A N interstitial defect in β-gallium oxide (charge +1, spin 1, about Cs symmetry, nucleus: Ga with 5 O at 1.91 to 2.09 Å and 1 N at 2.04 Å, 2.04 Å from the atom with the most spin, mean of 2 alike) was studied in HSE06 (remark: the sign means little, as η is near 1), where its ⁶⁹Ga quadrupolar coupling constant C_Q equals 9.47 MHz and its η_Q equals 0.92.